Relaxed structures from a DFT study of interstitial Si near the interface of SiO2 on Si(001) (model 3)

They can include metastable forms and reference structures, such as a clean host or a free molecule. Learned potentials proposed many of the starting structures, and made any amorphous part.

A periodic cell (H6O69Si134, charge -2), relaxed in r2SCAN:
209
Lattice="10.8886 0 0 0 10.8886 0 0.5359 0.1607 30.0152" pbc="T T T"
O 2.797 8.222 0.133
O 8.307 2.734 0.227
Si 4.374 4.133 0.643
Si 1.64 7.135 0.606
Si 3.917 9.341 0.629
Si 1.271 1.316 0.718
Si 9.111 9.132 0.734
Si 7.235 1.596 0.773
Si 9.415 3.805 0.835
Si 7.426 7.414 0.757
Si 2.795 5.441 1.847
Si 5.558 8.24 1.946
Si 0.062 8.252 1.946
Si 2.818 0.069 1.963
Si 8.304 5.557 1.956
Si 5.662 2.804 2.051
Si 8.282 10.878 2.093
Si 10.912 2.645 2.175
Si 4.216 1.418 3.321
Si 1.469 4.116 3.324
Si 4.202 6.791 3.262
Si 1.422 9.604 3.324
Si 6.965 4.203 3.395
Si 9.693 6.842 3.358
Si 6.825 9.599 3.408
Si 9.609 1.301 3.526
Si 2.814 8.19 4.603
Si 2.85 2.771 4.689
Si 0.143 5.491 4.709
Si 5.544 5.504 4.723
Si 8.266 8.203 4.69
Si 5.515 0.078 4.752
Si 8.271 2.78 4.76
Si 0.13 10.879 4.811
Si 4.136 9.549 6.013
Si 1.49 1.413 6.083
Si 6.901 1.418 6.109
Si 4.202 4.124 6.082
Si 9.655 4.161 6.071
Si 1.506 6.848 6.058
Si 6.905 6.867 6.085
Si 9.618 9.529 6.114
Si 11.012 2.806 7.397
Si 2.855 5.493 7.444
Si 8.282 5.501 7.446
Si 5.495 8.234 7.382
Si 11.012 8.181 7.431
Si 2.846 10.919 7.418
Si 8.284 0.049 7.451
Si 5.56 2.78 7.458
Si 4.205 1.39 8.785
Si 9.685 1.438 8.763
Si 1.499 4.104 8.797
Si 6.936 4.125 8.827
Si 4.228 6.837 8.808
Si 9.694 6.816 8.813
Si 1.514 9.526 8.776
Si 6.861 9.57 8.76
Si 0.25 0.112 10.061
Si 8.244 8.162 10.07
Si 5.547 0.063 10.152
Si 8.296 2.739 10.178
Si 2.877 2.752 10.161
Si 11.027 5.433 10.163
Si 5.584 5.485 10.179
Si 2.865 8.194 10.167
Si 9.058 10.308 10.67
Si 1.556 1.375 11.537
Si 4.242 4.104 11.532
Si 9.675 4.089 11.544
Si 1.556 6.738 11.505
Si 4.2 9.595 11.521
Si 6.859 1.434 11.558
Si 6.997 6.846 11.562
Si 9.041 8.616 12.408
Si 5.574 8.233 12.824
Si 8.166 10.864 12.837
Si 11.064 2.713 12.852
Si 2.926 5.439 12.902
Si 8.355 5.456 12.939
Si 5.535 2.803 12.981
Si 11.111 7.926 12.963
Si 2.874 10.917 12.957
Si 9.637 1.276 14.049
Si 1.568 4.041 14.242
Si 4.299 6.884 14.218
Si 1.488 9.403 14.157
Si 6.985 4.14 14.339
Si 6.869 9.526 14.29
Si 4.212 1.407 14.388
Si 9.727 6.689 14.426
Si 10.89 10.696 15.363
Si 8.381 2.616 15.508
Si 2.844 8.145 15.567
Si 8.286 8.162 15.614
Si 11.112 5.287 15.692
Si 5.784 5.737 15.653
Si 5.535 10.892 15.725
Si 3.054 2.955 15.75
O 1.092 0.794 16.113
Si 10.105 3.526 16.824
Si 7.269 1.11 16.925
Si 4.238 4.602 16.864
Si 1.813 6.513 16.926
Si 9.406 9.718 16.888
Si 3.978 9.619 16.955
Si 0.847 1.926 17.238
O 2.345 2.564 17.245
Si 6.922 7.132 17.246
O 8.351 10.864 17.444
O 3.055 5.582 17.475
H 3.043 10.466 17.75
O 5.034 3.956 18.14
H 9.691 3.866 18.202
O 10.018 8.973 18.235
O 6.814 1.972 18.252
O 1.104 7.17 18.25
Si 5.396 8.521 18.391
O 0.386 1.134 18.582
Si 6.338 3.381 18.879
O 7.563 4.451 18.93
O 9.569 6.413 18.968
Si 10.63 7.652 18.953
Si 7.981 6.025 19.115
O 6.029 9.784 19.278
O 4.782 7.505 19.553
Si 10.943 1.188 20.147
O 5.865 3.105 20.394
O 9.346 1.13 20.495
O 11.033 8.094 20.467
O 0.668 2.563 20.71
O 7.711 6.33 20.719
Si 5.667 10.379 20.738
O 4.68 0.77 20.772
O 0.711 10.74 20.805
O 3.267 2.936 21.015
Si 4.565 7.659 21.147
Si 4.736 2.324 21.228
O 1.599 4.937 21.405
Si 10.932 9.396 21.415
O 7.043 10.877 21.409
O 3.036 7.254 21.501
Si 8.607 0.228 21.631
Si 1.795 3.317 21.573
O 4.921 9.191 21.568
O 9.353 9.68 21.679
O 5.511 6.671 22.004
Si 7.013 6.109 22.163
Si 2.336 6.05 22.318
O 6.994 4.549 22.634
O 5.219 2.511 22.77
O 0.784 9.12 22.818
O 8.773 0.967 23.054
O 1.554 2.813 23.089
O 3.485 5.226 23.11
O 1.348 6.649 23.445
O 7.715 6.959 23.357
Si 6.213 3.494 23.593
H 2.009 3.242 23.82
Si 0.668 8.012 23.98
O 10.025 7.689 24.287
O 7.223 2.562 24.443
Si 8.107 1.208 24.497
Si 3.933 5.12 24.648
O 5.348 4.353 24.663
Si 8.567 7.201 24.709
O 7.199 10.803 24.911
O 2.752 4.228 25.319
O 4.062 6.583 25.31
O 1.357 8.558 25.317
O 9.331 1.435 25.526
O 8.674 5.798 25.526
O 7.954 8.367 25.664
O 5.441 8.84 25.714
H 2.81 10.566 25.825
Si 6.888 9.564 25.921
O 0.756 2.715 26.15
Si 4.555 7.664 26.416
Si 2.14 9.416 26.443
Si 10.163 2.243 26.645
Si 2.035 3.584 26.619
O 9.347 3.608 26.983
Si 8.959 5.186 27.001
O 3.261 8.396 27.06
O 3.119 2.622 27.325
O 5.29 4.158 27.414
O 6.928 10.197 27.416
O 5.422 6.835 27.51
O 1.633 4.796 27.595
O 1.096 9.961 27.551
O 5.368 1.452 27.728
O 10.187 6.035 27.662
O 10.37 1.201 27.868
O 7.605 5.351 27.857
Si 4.566 2.826 28.017
Si 6.019 5.446 28.11
Si 6.148 0.241 28.495
Si 0.571 5.547 28.559
Si 11.025 10.775 28.579
O 9.899 9.766 29.162
O 1.365 6.755 29.274
H 7.658 7.345 29.338
O 5.091 10.197 29.288
O 7.207 0.951 29.472
O 4.402 3.126 29.595
O 10.885 4.469 29.6
H 2.31 2.417 29.727
O 5.734 5.375 29.703
O 0.964 0.35 29.875

A periodic cell (H6O69Si134), relaxed in r2SCAN:
209
Lattice="10.8886 0 0 0 10.8886 0 0.5359 0.1607 30.0152" pbc="T T T"
O 2.784 8.189 0.131
O 8.286 2.708 0.226
Si 4.365 4.109 0.621
Si 1.628 7.1 0.589
Si 3.902 9.312 0.605
Si 1.245 1.274 0.689
Si 7.42 7.379 0.74
Si 9.104 9.098 0.722
Si 7.217 1.565 0.756
Si 9.404 3.775 0.812
Si 2.788 5.412 1.836
Si 2.787 0.031 1.937
Si 8.292 5.523 1.942
Si 0.058 8.208 1.946
Si 5.547 8.206 1.92
Si 5.641 2.771 2.04
Si 10.902 2.611 2.15
Si 8.265 10.844 2.079
Si 4.196 6.765 3.248
Si 4.168 1.387 3.288
Si 1.454 4.079 3.294
Si 1.423 9.564 3.329
Si 6.951 4.174 3.374
Si 9.682 6.794 3.354
Si 6.799 9.566 3.389
Si 9.597 1.268 3.5
Si 2.817 8.144 4.619
Si 5.449 0.035 4.713
Si 2.824 2.744 4.676
Si 8.253 2.744 4.73
Si 0.128 5.42 4.7
Si 5.533 5.474 4.712
Si 8.25 8.175 4.669
Si 0.11 10.845 4.798
Si 6.805 1.413 6.019
Si 1.497 6.78 6.031
Si 1.469 1.378 6.072
Si 4.178 4.102 6.066
Si 9.652 4.075 6.075
Si 6.91 6.831 6.071
Si 4.132 9.507 6.056
Si 9.583 9.514 6.098
Si 8.173 0.068 7.348
Si 11.012 2.73 7.446
Si 5.53 2.758 7.438
Si 8.281 5.441 7.418
Si 2.848 5.461 7.444
Si 10.982 8.125 7.389
Si 5.534 8.184 7.429
Si 2.817 10.911 7.432
Si 9.49 1.464 8.72
Si 1.533 9.414 8.724
Si 4.193 1.375 8.789
Si 1.498 4.076 8.807
Si 6.926 4.097 8.804
Si 4.234 6.799 8.833
Si 9.674 6.765 8.785
Si 6.885 9.577 8.777
Si 10.123 10.199 9.309
Si 8.307 8.188 10.068
Si 2.885 2.741 10.17
Si 8.259 2.77 10.207
Si 11.034 5.421 10.162
Si 5.61 5.454 10.177
Si 2.873 8.181 10.207
Si 5.54 10.934 10.161
Si 0.927 10.197 10.979
Si 1.521 6.762 11.526
Si 6.984 6.83 11.529
Si 1.621 1.422 11.646
Si 6.866 1.415 11.55
Si 4.264 4.095 11.553
Si 9.685 4.097 11.557
Si 9.578 9.433 11.619
Si 4.203 9.607 11.561
Si 5.606 8.228 12.826
Si 8.214 10.896 12.838
Si 11.058 2.732 12.899
Si 2.925 5.45 12.909
Si 8.351 5.48 12.933
Si 11.025 8.08 12.886
Si 5.588 2.795 13.013
Si 2.957 0.092 13.058
Si 9.622 1.321 14.108
Si 4.304 6.898 14.221
Si 1.492 9.453 14.162
Si 1.59 4.06 14.265
Si 6.922 9.523 14.276
Si 7.01 4.178 14.359
Si 9.702 6.783 14.384
Si 4.297 1.436 14.476
Si 10.924 10.748 15.409
Si 8.406 2.69 15.57
Si 11.135 5.384 15.645
Si 2.848 8.176 15.558
Si 5.792 5.767 15.666
Si 8.301 8.203 15.673
Si 5.655 10.9 15.734
Si 3.078 2.984 15.804
O 1.097 0.906 16.099
Si 10.142 3.641 16.834
Si 4.25 4.643 16.896
Si 1.825 6.568 16.938
Si 4.039 9.641 16.911
Si 9.452 9.762 16.941
Si 7.322 1.151 16.977
Si 0.853 2 17.269
O 2.365 2.606 17.292
Si 6.937 7.139 17.274
O 3.056 5.625 17.473
O 8.422 10.928 17.487
H 3.134 10.583 17.627
O 5.053 4.007 18.161
H 9.742 4.016 18.202
O 6.791 1.992 18.273
O 1.108 7.205 18.254
O 10.034 8.994 18.269
Si 5.401 8.54 18.404
O 0.341 1.168 18.561
Si 6.341 3.406 18.916
O 7.585 4.456 18.934
O 9.58 6.438 18.979
Si 10.644 7.671 18.993
Si 8.002 6.026 19.149
O 6.019 9.815 19.263
O 4.776 7.519 19.54
Si 10.931 1.212 20.146
O 5.86 3.13 20.417
O 9.339 1.154 20.5
O 11.052 8.109 20.495
O 0.672 2.591 20.67
O 7.715 6.33 20.734
Si 5.662 10.399 20.739
O 4.678 0.79 20.762
O 0.711 10.76 20.782
O 3.262 2.954 21.009
Si 4.558 7.668 21.144
Si 4.724 2.338 21.243
O 1.593 4.958 21.387
Si 10.941 9.426 21.431
O 7.043 10.887 21.396
O 3.03 7.266 21.486
Si 8.604 0.245 21.637
Si 1.786 3.339 21.56
O 4.919 9.201 21.551
O 9.359 9.702 21.673
O 5.506 6.675 21.986
Si 7.002 6.108 22.179
Si 2.326 6.066 22.311
O 6.979 4.55 22.645
O 5.202 2.514 22.783
O 0.789 9.161 22.834
O 8.756 0.978 23.061
O 1.524 2.822 23.065
O 3.472 5.24 23.106
O 1.335 6.672 23.427
O 7.699 6.967 23.363
Si 6.197 3.497 23.609
H 1.974 3.237 23.809
Si 0.659 8.03 23.978
O 10.013 7.707 24.268
Si 8.081 1.202 24.504
O 7.202 2.561 24.459
Si 3.907 5.116 24.647
O 5.329 4.361 24.67
Si 8.566 7.205 24.708
O 7.172 10.791 24.899
O 2.728 4.203 25.299
O 4.02 6.571 25.328
O 1.346 8.552 25.325
O 9.3 1.412 25.542
O 8.681 5.796 25.516
O 7.948 8.361 25.67
O 5.427 8.816 25.704
H 2.789 10.573 25.832
Si 6.87 9.549 25.907
O 0.735 2.685 26.144
Si 4.533 7.656 26.418
Si 2.129 9.416 26.443
Si 10.14 2.227 26.646
Si 2.013 3.562 26.599
O 9.337 3.599 26.986
Si 8.944 5.175 26.99
O 3.252 8.404 27.071
O 3.095 2.607 27.319
O 5.266 4.145 27.414
O 6.907 10.18 27.406
O 5.395 6.826 27.521
O 1.609 4.777 27.575
O 1.08 9.949 27.558
O 5.349 1.439 27.727
O 10.16 6.025 27.676
O 7.584 5.34 27.84
O 10.346 1.19 27.881
Si 4.542 2.811 28.004
Si 6 5.434 28.096
Si 6.126 0.222 28.476
Si 0.553 5.522 28.541
Si 10.994 10.752 28.568
O 9.873 9.731 29.156
O 1.349 6.723 29.273
H 7.667 7.308 29.322
O 5.07 10.179 29.279
O 7.184 0.917 29.472
O 4.375 3.105 29.59
O 10.882 4.442 29.595
H 2.292 2.36 29.689
O 5.729 5.352 29.699
O 0.908 0.305 29.895

A periodic cell (H6O69Si134, charge +1, net moment 1 μB), relaxed in r2SCAN:
209
Lattice="10.8886 0 0 0 10.8886 0 0.5359 0.1607 30.0152" pbc="T T T"
O 2.812 8.21 0.135
O 8.32 2.725 0.227
Si 4.395 4.125 0.614
Si 1.655 7.12 0.58
Si 3.932 9.332 0.602
Si 1.283 1.301 0.694
Si 7.25 1.582 0.749
Si 7.449 7.395 0.741
Si 9.139 9.115 0.72
Si 9.435 3.795 0.81
Si 2.816 5.43 1.826
Si 2.832 0.054 1.946
Si 8.32 5.539 1.943
Si 0.09 8.228 1.945
Si 5.576 8.226 1.918
Si 5.677 2.791 2.034
Si 8.302 10.864 2.072
Si 0.045 2.638 2.155
Si 4.22 6.781 3.239
Si 4.229 1.405 3.302
Si 1.488 4.107 3.298
Si 9.712 6.812 3.348
Si 1.457 9.587 3.323
Si 6.984 4.184 3.378
Si 6.843 9.583 3.379
Si 9.632 1.286 3.497
Si 2.854 8.173 4.614
Si 5.535 0.058 4.732
Si 2.858 2.758 4.665
Si 8.293 2.759 4.738
Si 0.159 5.457 4.703
Si 5.559 5.49 4.701
Si 8.28 8.188 4.663
Si 0.146 10.866 4.795
Si 1.51 6.834 6.035
Si 4.185 9.538 6.035
Si 1.507 1.395 6.065
Si 6.914 1.404 6.081
Si 4.21 4.113 6.051
Si 9.682 4.107 6.07
Si 6.933 6.847 6.058
Si 9.628 9.514 6.088
Si 0.146 2.751 7.427
Si 5.559 2.753 7.423
Si 2.848 5.473 7.41
Si 8.298 5.468 7.407
Si 5.567 8.208 7.415
Si 11.015 8.164 7.413
Si 2.854 10.907 7.408
Si 8.285 10.916 7.429
Si 4.2 1.391 8.771
Si 9.645 1.408 8.78
Si 1.508 4.098 8.79
Si 6.952 4.091 8.766
Si 4.196 6.847 8.77
Si 9.679 6.795 8.784
Si 1.496 9.534 8.755
Si 6.896 9.59 8.802
Si 0.195 0.078 10.076
Si 5.518 5.4 10.072
Si 11.03 5.436 10.145
Si 8.289 8.164 10.1
Si 5.536 0.073 10.159
Si 2.871 2.743 10.158
Si 8.288 2.751 10.177
Si 2.847 8.206 10.156
Si 9.679 9.662 11.419
Si 1.528 1.383 11.527
Si 6.864 1.442 11.539
Si 4.231 4.09 11.547
Si 9.698 4.088 11.531
Si 1.537 6.756 11.488
Si 6.817 6.763 11.456
Si 4.174 9.614 11.519
Si 8.607 7.874 12.653
Si 11.022 8.073 12.805
Si 5.537 8.233 12.816
Si 8.209 10.908 12.803
Si 11.06 2.719 12.872
Si 8.33 5.418 12.913
Si 2.916 5.462 12.902
Si 5.561 2.798 12.993
Si 2.845 10.942 12.955
Si 9.598 1.338 14.093
Si 1.588 4.045 14.236
Si 4.272 6.898 14.232
Si 1.426 9.447 14.153
Si 6.916 9.513 14.244
Si 4.209 1.423 14.393
Si 6.962 4.174 14.388
Si 9.711 6.748 14.494
Si 10.87 10.761 15.404
Si 2.812 8.184 15.548
Si 8.38 2.683 15.569
Si 0.281 5.319 15.678
Si 5.767 5.785 15.681
Si 8.257 8.199 15.714
Si 5.583 10.91 15.675
Si 3.064 2.978 15.78
O 1.076 0.889 16.084
Si 10.112 3.608 16.851
Si 4.232 4.637 16.899
Si 1.817 6.575 16.947
Si 3.997 9.658 16.898
Si 7.257 1.151 16.953
Si 9.415 9.774 16.956
Si 0.842 1.977 17.265
O 2.349 2.597 17.261
Si 6.896 7.142 17.307
O 3.043 5.626 17.471
O 8.344 10.915 17.463
H 3.078 10.588 17.611
O 6.751 1.998 18.248
O 5.03 4.012 18.165
H 9.73 4.01 18.215
O 1.08 7.22 18.24
O 10.011 9.012 18.274
Si 5.353 8.559 18.407
O 0.341 1.149 18.558
Si 6.321 3.408 18.918
O 7.567 4.457 18.919
O 9.558 6.448 18.954
Si 10.621 7.683 18.996
Si 7.987 6.023 19.161
O 5.973 9.836 19.248
O 4.729 7.537 19.533
Si 10.94 1.205 20.152
O 5.857 3.126 20.418
O 9.347 1.15 20.495
O 11.037 8.112 20.493
O 0.687 2.589 20.654
O 7.723 6.325 20.742
Si 5.655 10.404 20.745
O 4.673 0.793 20.783
O 0.721 10.754 20.781
O 3.266 2.964 21.021
Si 4.543 7.67 21.148
Si 4.723 2.342 21.262
O 1.589 4.96 21.396
Si 10.948 9.425 21.443
O 7.053 10.878 21.371
O 3.019 7.27 21.497
Si 8.608 0.249 21.64
Si 1.786 3.341 21.566
O 4.925 9.197 21.553
O 9.37 9.71 21.691
O 5.502 6.663 21.959
Si 6.997 6.107 22.187
Si 2.324 6.063 22.326
O 6.984 4.549 22.643
O 5.214 2.516 22.795
O 0.811 9.15 22.834
O 8.749 0.998 23.054
O 1.512 2.816 23.064
O 3.48 5.239 23.105
O 1.341 6.665 23.449
O 7.675 6.972 23.373
Si 6.208 3.502 23.621
H 1.959 3.223 23.814
Si 0.659 8.027 23.985
O 10.004 7.712 24.233
Si 8.096 1.215 24.509
O 7.214 2.572 24.474
Si 3.919 5.125 24.648
O 5.342 4.374 24.673
Si 8.566 7.21 24.704
O 7.194 10.8 24.903
O 2.745 4.21 25.302
O 4.035 6.584 25.319
O 1.319 8.551 25.345
O 9.323 1.425 25.538
O 8.697 5.803 25.512
O 7.963 8.366 25.674
O 5.443 8.832 25.703
H 2.791 10.567 25.789
Si 6.888 9.558 25.909
O 0.755 2.699 26.152
Si 4.546 7.669 26.41
Si 2.136 9.424 26.433
Si 10.159 2.24 26.647
Si 2.034 3.573 26.605
O 9.353 3.611 26.99
Si 8.963 5.188 26.987
O 3.263 8.416 27.061
O 3.117 2.62 27.329
O 5.287 4.161 27.414
O 6.931 10.188 27.409
O 5.408 6.841 27.517
O 1.638 4.793 27.581
O 1.119 9.981 27.566
O 5.378 1.455 27.723
O 10.181 6.036 27.673
O 7.605 5.362 27.842
O 10.365 1.208 27.887
Si 4.568 2.824 28.001
Si 6.02 5.453 28.09
Si 6.154 0.238 28.471
Si 0.578 5.543 28.535
Si 11.028 10.778 28.572
O 9.913 9.748 29.161
O 1.37 6.748 29.27
H 7.695 7.319 29.324
O 5.097 10.202 29.283
O 7.213 0.932 29.471
O 4.414 3.113 29.593
O 10.914 4.469 29.603
H 2.332 2.39 29.701
O 5.752 5.374 29.697
O 0.939 0.336 29.905

A periodic cell (H6O69Si134), relaxed in r2SCAN:
209
Lattice="10.8886 0 0 0 10.8886 0 0.5359 0.1607 30.0152" pbc="T T T"
O 2.811 8.2 0.128
O 8.32 2.713 0.219
Si 4.39 4.119 0.618
Si 1.654 7.111 0.584
Si 3.928 9.324 0.601
Si 1.275 1.299 0.696
Si 7.247 1.574 0.748
Si 7.442 7.397 0.741
Si 9.133 9.11 0.719
Si 9.43 3.787 0.806
Si 2.814 5.424 1.837
Si 2.825 0.048 1.935
Si 8.318 5.537 1.93
Si 0.087 8.222 1.941
Si 5.568 8.222 1.925
Si 5.673 2.783 2.03
Si 8.298 10.857 2.071
Si 0.041 2.64 2.158
Si 4.214 1.401 3.293
Si 1.483 4.105 3.314
Si 4.214 6.777 3.253
Si 9.715 6.798 3.343
Si 1.46 9.577 3.315
Si 6.979 4.191 3.362
Si 6.838 9.58 3.382
Si 9.627 1.278 3.492
Si 2.835 8.16 4.626
Si 5.508 0.05 4.72
Si 2.856 2.751 4.676
Si 8.294 2.771 4.71
Si 0.165 5.466 4.724
Si 5.557 5.479 4.706
Si 8.278 8.172 4.651
Si 0.151 10.858 4.778
Si 6.84 1.48 6.022
Si 4.168 9.528 6.033
Si 1.512 1.373 6.067
Si 4.194 4.122 6.067
Si 9.68 4.097 6.063
Si 6.944 6.825 6.058
Si 1.49 6.856 6.09
Si 9.621 9.513 6.054
Si 8.238 0.073 7.279
Si 0.161 2.746 7.413
Si 8.3 5.436 7.411
Si 2.851 5.482 7.441
Si 5.55 8.176 7.394
Si 2.85 10.89 7.425
Si 5.537 2.783 7.454
Si 10.966 8.202 7.48
Si 4.19 1.383 8.779
Si 9.657 1.449 8.829
Si 1.522 4.08 8.807
Si 6.943 4.11 8.81
Si 9.681 6.731 8.804
Si 4.23 6.819 8.826
Si 1.519 9.524 8.809
Si 6.83 9.574 8.817
Si 9.068 10.085 9.344
Si 5.509 0.064 10.17
Si 2.885 2.739 10.167
Si 8.279 2.763 10.202
Si 11.044 5.397 10.163
Si 5.59 5.45 10.175
Si 8.269 7.992 10.176
Si 2.864 8.176 10.181
Si 0.268 10.91 10.225
Si 6.9 1.376 11.536
Si 1.525 6.748 11.516
Si 4.186 9.586 11.545
Si 1.581 1.396 11.6
Si 4.257 4.081 11.552
Si 9.681 4.09 11.567
Si 6.922 6.752 11.628
Si 9.632 9.48 11.591
Si 8.207 10.84 12.847
Si 11.054 2.715 12.9
Si 2.917 5.44 12.908
Si 10.998 8.026 12.87
Si 5.57 8.228 12.856
Si 5.584 2.756 12.99
Si 8.333 5.421 12.978
Si 2.875 10.911 13.003
Si 9.598 1.305 14.102
Si 4.275 6.885 14.235
Si 1.435 9.417 14.156
Si 1.568 4.057 14.259
Si 6.891 9.52 14.296
Si 4.23 1.406 14.411
Si 6.972 4.131 14.385
Si 9.672 6.769 14.376
Si 10.887 10.737 15.407
Si 8.385 2.659 15.579
Si 11.109 5.377 15.639
Si 2.814 8.165 15.558
Si 5.769 5.751 15.671
Si 8.275 8.187 15.67
Si 5.592 10.898 15.718
Si 3.06 2.967 15.776
O 1.082 0.871 16.098
Si 10.124 3.624 16.825
Si 4.226 4.622 16.891
Si 1.798 6.553 16.935
Si 4.002 9.628 16.916
Si 9.418 9.747 16.941
Si 7.279 1.132 16.971
Si 0.841 1.982 17.253
O 2.354 2.585 17.267
Si 6.919 7.123 17.272
O 3.024 5.597 17.462
O 8.36 10.889 17.481
H 3.095 10.553 17.652
O 5.024 3.99 18.161
H 9.736 3.992 18.199
O 6.761 1.976 18.27
O 1.09 7.195 18.253
O 10.01 8.983 18.267
Si 5.384 8.531 18.397
O 11.219 1.168 18.556
Si 6.319 3.394 18.911
O 7.564 4.443 18.923
O 9.565 6.423 18.968
Si 10.625 7.661 18.99
Si 7.987 6.012 19.142
O 5.997 9.809 19.254
O 4.769 7.507 19.536
Si 10.926 1.203 20.142
O 5.847 3.124 20.417
O 9.333 1.142 20.492
O 11.034 8.098 20.492
O 0.667 2.578 20.678
O 7.709 6.319 20.727
Si 5.656 10.389 20.736
O 4.675 0.781 20.771
O 0.707 10.747 20.768
O 3.255 2.943 21.023
Si 4.554 7.657 21.14
Si 4.719 2.33 21.251
O 1.586 4.947 21.396
Si 10.94 9.417 21.427
O 7.043 10.869 21.387
O 3.026 7.254 21.481
O 4.915 9.189 21.547
Si 8.601 0.238 21.634
Si 1.779 3.329 21.57
O 9.362 9.699 21.686
O 5.503 6.665 21.983
Si 7.001 6.1 22.175
Si 2.325 6.057 22.313
O 6.984 4.542 22.638
O 5.208 2.506 22.788
O 0.804 9.152 22.823
O 8.751 0.987 23.05
O 1.514 2.816 23.076
O 3.476 5.233 23.101
O 1.345 6.668 23.436
O 7.696 6.959 23.36
Si 6.204 3.493 23.609
H 1.969 3.231 23.817
Si 0.665 8.029 23.974
O 10.014 7.711 24.245
Si 8.093 1.208 24.501
O 7.21 2.563 24.464
Si 3.918 5.119 24.641
O 5.34 4.365 24.666
Si 8.572 7.203 24.697
O 7.19 10.794 24.898
O 2.744 4.206 25.299
O 4.035 6.577 25.314
O 1.336 8.558 25.327
O 9.319 1.423 25.531
O 8.7 5.798 25.51
O 7.958 8.359 25.662
O 5.44 8.825 25.701
H 2.803 10.568 25.805
Si 6.886 9.551 25.904
O 0.754 2.693 26.147
Si 4.545 7.66 26.408
Si 2.14 9.421 26.433
Si 10.156 2.234 26.641
Si 2.033 3.568 26.601
O 9.352 3.606 26.983
Si 8.963 5.184 26.986
O 3.261 8.405 27.058
O 3.117 2.614 27.321
O 5.291 4.15 27.41
O 6.931 10.183 27.402
O 5.409 6.831 27.511
O 1.635 4.788 27.572
O 1.112 9.972 27.558
O 5.373 1.446 27.723
O 10.183 6.031 27.67
O 7.605 5.356 27.837
O 10.359 1.198 27.876
Si 4.566 2.817 28.001
Si 6.019 5.443 28.09
Si 6.152 0.229 28.471
Si 0.577 5.533 28.536
Si 11.023 10.771 28.568
O 9.909 9.742 29.155
O 1.373 6.734 29.269
H 7.683 7.327 29.323
O 5.098 10.185 29.275
O 7.212 0.926 29.464
O 4.405 3.113 29.588
O 10.909 4.451 29.59
H 2.322 2.388 29.7
O 5.747 5.365 29.693
O 0.933 0.338 29.893
